{"compound": "β-Si3N4(0001) with 6.0 NH2 and 6.0 NH per nm²", "system": "band of the antisymmetric N-H stretch of hydrogen-bonded NH2 bonded to Si (the lower in wavenumber of 2 such; 3 modes per cell) at the reacting site after the step N-MoF5* + N2H4 → N-MoF4(NHNH2)* + HF (earlier: MoF6 binds at N-H and loses F as HF; one surface proton had also moved), 1.5 nm² cell", "method": "rev-vdW-DF2", "remark": "not checked against measurements; the product may have lower forms", "infrared band strength per cell for out-of-plane polarisation [km/mol]": 38}
{"compound": "H–Si(100)(2×1) with one Si–H bond per dimer atom", "system": "band of the C-H stretch of CH3 bonded to N (one mode per cell) at the reacting site after the step Si-H* + Hf(NEtMe)4 → Si-NEtMe* + HfH(NEtMe)3, simulation cell of 1.2 nm²", "method": "DFT-PBEsol", "remark": "not checked against measurements; the product may have lower forms", "infrared band strength per cell for out-of-plane polarisation [km/mol]": 11}
{"compound": "a-SiO2 surface at a coverage of 4.1 OH/nm²", "system": "band of the antisymmetric C-H stretch of CH2 bonded to C and N (mixed with the symmetric C-H stretch of CH3 bonded to C; 2 modes per cell) at the reacting site after the step O-H* + O-Hf(NEtMe)3* → (O)2Hf(NEtMe)2* + HNEtMe (earlier: Hf(NEtMe)4 binds at O-H and loses NEtMe as HNEtMe), simulation cell of 1.5 nm²", "method": "rev-vdW-DF2", "remark": "not checked against measurements; one small patch, and a learned potential made the glass; the product may have lower forms", "infrared band strength per cell for out-of-plane polarisation [km/mol]": 2.2}